## isolated neutral Cu–Mo diatomic system, spin treatment: unrestricted, state: lowest found
scalar-relativistic Hartree-Fock results
remark: unlike r2SCAN's
number of excess majority-spin electrons at a distance of 1.3 Å: 5

## isolated neutral He–Bi diatomic system, spin treatment: unrestricted, state: lowest found
scalar-relativistic r2SCAN results
number of excess majority-spin electrons at a distance of 1.4 Å: 1
number of excess majority-spin electrons at a distance of 1.5 Å: 1
number of excess majority-spin electrons at a distance of 1.6 Å: 1
number of excess majority-spin electrons at a distance of 1.8 Å: 1
number of excess majority-spin electrons at a distance of 2 Å: 3
number of excess majority-spin electrons at a distance of 2.2 Å: 3

## isolated neutral K–Mo diatomic system, spin treatment: unrestricted, state: lowest found
scalar-relativistic MP2 results
remark: unlike r2SCAN's
number of excess majority-spin electrons at a distance of 1.8 Å: 3

## an isolated pair of neutral Rb and Ag atoms, lowest electronic state found, spin-unrestricted
scalar-relativistic Hartree-Fock results
remark: unlike r2SCAN's
number of excess majority-spin electrons at a distance of 0.5 Å: 4

## isolated neutral Mn–Au diatomic system, spin treatment: unrestricted, state: lowest found
scalar-relativistic CCSD(T) results
remark: unlike r2SCAN's
number of excess majority-spin electrons at a distance of 1.3 Å: 2
number of excess majority-spin electrons at a distance of 1.5 Å: 6

## isolated neutral Si–Sr diatomic system, spin treatment: unrestricted, state: lowest found
scalar-relativistic CCSD(T) results
remark: unlike r2SCAN's
number of excess majority-spin electrons at a distance of 0.7 Å: 0.00

## an isolated pair of neutral Ge and Re atoms, lowest electronic state found, spin-unrestricted
scalar-relativistic r2SCAN results
number of excess majority-spin electrons at a distance of 1.4 Å: 3
number of excess majority-spin electrons at a distance of 1.5 Å: 3
number of excess majority-spin electrons at a distance of 1.6 Å: 3
number of excess majority-spin electrons at a distance of 1.8 Å: 3
number of excess majority-spin electrons at a distance of 2 Å: 3

## isolated neutral Mo–Rh diatomic system, spin treatment: unrestricted, state: lowest found
scalar-relativistic r2SCAN results
number of excess majority-spin electrons at a distance of 1.5 Å: 3
number of excess majority-spin electrons at a distance of 1.6 Å: 3
number of excess majority-spin electrons at a distance of 1.8 Å: 3

## an isolated pair of neutral Al and Hf atoms, lowest electronic state found, spin-unrestricted
scalar-relativistic r2SCAN results
remark: spin-contaminated, so the true ground state's may differ
number of excess majority-spin electrons at a distance of 2.2 Å: 3
number of excess majority-spin electrons at a distance of 2.4 Å: 3

## isolated neutral Mg–Cs diatomic system, spin treatment: unrestricted, state: lowest found
scalar-relativistic PBE0 results
remark: unlike r2SCAN's
number of excess majority-spin electrons at a distance of 0.9 Å: 1

## isolated neutral H–Rh diatomic system, spin treatment: unrestricted, state: lowest found
scalar-relativistic ωB97M-V results
remark: unlike r2SCAN's
number of excess majority-spin electrons at a distance of 0.3 Å: 0.00
number of excess majority-spin electrons at a distance of 0.35 Å: 0.00

## isolated neutral Zr–Tc diatomic system, spin treatment: unrestricted, state: lowest found
scalar-relativistic PBE0 results
remark: unlike r2SCAN's
number of excess majority-spin electrons at a distance of 0.4 Å: 3

## an isolated pair of neutral Sn atoms, lowest electronic state found, spin-unrestricted
scalar-relativistic Hartree-Fock results
remark: unlike r2SCAN's
number of excess majority-spin electrons at a distance of 0.35 Å: 2
number of excess majority-spin electrons at a distance of 0.4 Å: 2
number of excess majority-spin electrons at a distance of 0.45 Å: 2
number of excess majority-spin electrons at a distance of 0.6 Å: 4
number of excess majority-spin electrons at a distance of 0.9 Å: 2
number of excess majority-spin electrons at a distance of 2 Å: 2

## isolated neutral H–Lu diatomic system, spin treatment: unrestricted, state: lowest found
scalar-relativistic ωB97M-V results
remark: unlike r2SCAN's
number of excess majority-spin electrons at a distance of 0.5 Å: 0.00

## isolated neutral Ca–Se diatomic system, spin treatment: unrestricted, state: lowest found
scalar-relativistic r2SCAN results
number of excess majority-spin electrons at a distance of 2 Å: 0.00
number of excess majority-spin electrons at a distance of 2.2 Å: 0.00

## isolated neutral Na–Bi diatomic system, spin treatment: unrestricted, state: lowest found
scalar-relativistic r2SCAN results
number of excess majority-spin electrons at a distance of 0.7 Å: 0.00
number of excess majority-spin electrons at a distance of 0.9 Å: 0.00
number of excess majority-spin electrons at a distance of 1 Å: 0.00
number of excess majority-spin electrons at a distance of 1.1 Å: 0.00
number of excess majority-spin electrons at a distance of 1.2 Å: 0.00
number of excess majority-spin electrons at a distance of 1.3 Å: 0.00

## isolated neutral K–Ga diatomic system, spin treatment: unrestricted, state: lowest found
scalar-relativistic r2SCAN results
number of excess majority-spin electrons at a distance of 1.1 Å: 2
number of excess majority-spin electrons at a distance of 1.2 Å: 2
number of excess majority-spin electrons at a distance of 1.3 Å: 2
number of excess majority-spin electrons at a distance of 1.4 Å: 2
number of excess majority-spin electrons at a distance of 1.5 Å: 2
number of excess majority-spin electrons at a distance of 1.6 Å: 2

## an isolated pair of neutral Be and Rb atoms, lowest electronic state found, spin-unrestricted
scalar-relativistic Hartree-Fock results
remark: unlike r2SCAN's
number of excess majority-spin electrons at a distance of 0.9 Å: 3
number of excess majority-spin electrons at a distance of 1 Å: 3
number of excess majority-spin electrons at a distance of 2 Å: 3

## an isolated pair of neutral F and Cs atoms, lowest electronic state found, spin-unrestricted
scalar-relativistic r2SCAN results
number of excess majority-spin electrons at a distance of 1.8 Å: 0.00
number of excess majority-spin electrons at a distance of 2 Å: 0.00

## isolated neutral Ru–Pt diatomic system, spin treatment: unrestricted, state: lowest found
scalar-relativistic r2SCAN results
number of excess majority-spin electrons at a distance of 0.4 Å: 4
number of excess majority-spin electrons at a distance of 0.5 Å: 2
number of excess majority-spin electrons at a distance of 0.6 Å: 4
number of excess majority-spin electrons at a distance of 0.8 Å: 2
number of excess majority-spin electrons at a distance of 0.9 Å: 2
number of excess majority-spin electrons at a distance of 1 Å: 2

## isolated neutral Nb–In diatomic system, spin treatment: unrestricted, state: lowest found
scalar-relativistic r2SCAN results
number of excess majority-spin electrons at a distance of 1 Å: 2
number of excess majority-spin electrons at a distance of 1.1 Å: 2
number of excess majority-spin electrons at a distance of 1.2 Å: 2
number of excess majority-spin electrons at a distance of 1.3 Å: 2
number of excess majority-spin electrons at a distance of 1.4 Å: 2
number of excess majority-spin electrons at a distance of 1.5 Å: 2

## isolated neutral Cu–Tc diatomic system, spin treatment: unrestricted, state: lowest found
scalar-relativistic LDA results
remark: unlike r2SCAN's
number of excess majority-spin electrons at a distance of 2.2 Å: 4

## an isolated pair of neutral Ni and Au atoms, lowest electronic state found, spin-unrestricted
scalar-relativistic Hartree-Fock results
remark: unlike r2SCAN's
number of excess majority-spin electrons at a distance of 1.4 Å: 3
number of excess majority-spin electrons at a distance of 1.5 Å: 3
number of excess majority-spin electrons at a distance of 1.6 Å: 3
number of excess majority-spin electrons at a distance of 1.8 Å: 3
number of excess majority-spin electrons at a distance of 2 Å: 3
number of excess majority-spin electrons at a distance of 2.2 Å: 3

## isolated neutral Ar–Rb diatomic system, spin treatment: unrestricted, state: lowest found
scalar-relativistic r2SCAN results
number of excess majority-spin electrons at a distance of 3.25 Å: 1
number of excess majority-spin electrons at a distance of 3.5 Å: 1

## isolated neutral Ti–Re diatomic system, spin treatment: unrestricted, state: lowest found
scalar-relativistic r2SCAN results
remark: spin-contaminated, so the true ground state's may differ
number of excess majority-spin electrons at a distance of 2 Å: 1

## isolated neutral Nb–Ba diatomic system, spin treatment: unrestricted, state: lowest found
scalar-relativistic ωB97M-V results
remark: unlike r2SCAN's
number of excess majority-spin electrons at a distance of 1.2 Å: 1
number of excess majority-spin electrons at a distance of 1.8 Å: 1
number of excess majority-spin electrons at a distance of 2.2 Å: 1

## isolated neutral N–Hg diatomic system, spin treatment: unrestricted, state: lowest found
scalar-relativistic MP2 results
remark: unlike r2SCAN's
number of excess majority-spin electrons at a distance of 1.8 Å: 1

## isolated neutral S–Ca diatomic system, spin treatment: unrestricted, state: lowest found
scalar-relativistic ωB97M-V results
remark: unlike r2SCAN's
number of excess majority-spin electrons at a distance of 0.7 Å: 2
number of excess majority-spin electrons at a distance of 1.1 Å: 0.00
number of excess majority-spin electrons at a distance of 1.3 Å: 0.00

## isolated neutral Sn–Pb diatomic system, spin treatment: unrestricted, state: lowest found
scalar-relativistic r2SCAN results
number of excess majority-spin electrons at a distance of 1.6 Å: 0.00
number of excess majority-spin electrons at a distance of 1.8 Å: 0.00
number of excess majority-spin electrons at a distance of 2 Å: 0.00
number of excess majority-spin electrons at a distance of 2.2 Å: 2
number of excess majority-spin electrons at a distance of 2.4 Å: 2

## isolated neutral Mg–Ar diatomic system, spin treatment: unrestricted, state: lowest found
scalar-relativistic LDA results
remark: unlike r2SCAN's
number of excess majority-spin electrons at a distance of 0.3 Å: 0.00
number of excess majority-spin electrons at a distance of 0.4 Å: 2

## isolated neutral Ne–Ca diatomic system, spin treatment: unrestricted, state: lowest found
scalar-relativistic CCSD(T) results
remark: unlike r2SCAN's
number of excess majority-spin electrons at a distance of 0.8 Å: 0.00

## isolated neutral Mg–In diatomic system, spin treatment: unrestricted, state: lowest found
scalar-relativistic r2SCAN results
number of excess majority-spin electrons at a distance of 0.5 Å: 1
number of excess majority-spin electrons at a distance of 0.6 Å: 1
number of excess majority-spin electrons at a distance of 0.7 Å: 1
number of excess majority-spin electrons at a distance of 0.8 Å: 1
number of excess majority-spin electrons at a distance of 0.9 Å: 3
number of excess majority-spin electrons at a distance of 1 Å: 3